According to r2SCAN+U, SrV4O10 [P-1] (remark: the magnetic order is undecided) has a maximum magnetic moment on an individual atom of 0.66 Bohr magnetons, a magnetization of 0.12 T and a FM stabilisation energy against the most favourable competing order of 0.0 meV per magnetic atom.
At the r2SCAN+U level, AuCrF3 [Pmmn] shows a maximum magnetic moment on an individual atom of 2.41 Bohr magnetons, a magnetization of 0.00 T, an absolute value of the spin polarization at E$_F$ of 0.00 % and a FM stabilisation energy against the most favourable competing order of -17 meV per magnetic atom.
According to r2SCAN+rVV10, orthorhombic TiMnTe$_2$ [Pmna] has a maximum magnetic moment on an individual atom of 3.73 Bohr magnetons, a magnetization of 0.00 T, an absolute value of the spin polarization at E$_F$ of 0.00 % and a FM stabilisation energy against the most favourable competing order of -5 meV per magnetic atom.
According to r2SCAN meta-GGA, hexagonal NbYF$_6$ [P6$_3$/mmc] (remark: the magnetic order is undecided) has a maximum magnetic moment on an individual atom of 0.46 Bohr magnetons, a magnetization of 0.07 T and a FM stabilisation energy against the most favourable competing order of -1 meV per magnetic atom.
According to r2SCAN+U, monoclinic GaFe$_3$O$_4$F$_4$ [P2$_1$/m] has a maximum magnetic moment on an individual atom of 3.92 Bohr magnetons, a magnetization of 0.45 T and a FM stabilisation energy against the most favourable competing order of -141 meV per magnetic atom.
At the r2SCAN meta-GGA level, trigonal Ti$_4$ScLuLi$_8$Te$_{13}$ [P3m1] (remark: the magnetic order is undecided) shows a maximum magnetic moment on an individual atom of 1.02 Bohr magnetons, a magnetization of 0.04 T and an absolute value of the spin polarization at E$_F$ of 47 %.
At the r2SCAN+U level, orthorhombic copper aluminate (CuAl$_2$O$_4$) [Imma] shows a maximum magnetic moment on an individual atom of 0.72 Bohr magnetons, a magnetization of 0.00 T and a FM stabilisation energy against the most favourable competing order of -2 meV per magnetic atom.
At the r2SCAN+U+rVV10 level, orthorhombic Co$_2$Sb$_2$O$_5$ [Pnnm] shows a maximum magnetic moment on an individual atom of 2.49 Bohr magnetons, a magnetization of 0.00 T and a FM stabilisation energy against the most favourable competing order of -25 meV per magnetic atom.
According to r2SCAN meta-GGA, orthorhombic AlNiMn [Imma] has a maximum magnetic moment on an individual atom of 3.87 Bohr magnetons, a magnetization of 0.00 T, an absolute value of the spin polarization at E$_F$ of 0.00 % and a FM stabilisation energy against the most favourable competing order of -96.9 meV per magnetic atom.
According to r2SCAN meta-GGA, orthorhombic VLiSiO$_4$ [Cmcm] has a maximum magnetic moment on an individual atom of 1.50 Bohr magnetons, a magnetization of 0.00 T and a FM stabilisation energy against the most favourable competing order of -56 meV per magnetic atom.
According to r2SCAN meta-GGA, TaVGe2 [P21/m] has a maximum magnetic moment on an individual atom of 1.56 Bohr magnetons, a magnetization of 0.00 T, an absolute value of the spin polarization at E$_F$ of 0.00 % and a FM stabilisation energy against the most favourable competing order of -15 meV per magnetic atom.
According to DFT (PBEsol), orthorhombic Pd$_5$CoTi$_2$ [Cmcm] has a maximum magnetic moment on an individual atom of 0.95 Bohr magnetons, a magnetization of 0.07 T, an absolute value of the spin polarization at E$_F$ of 80 % and a FM stabilisation energy against the most favourable competing order of 30 meV per magnetic atom.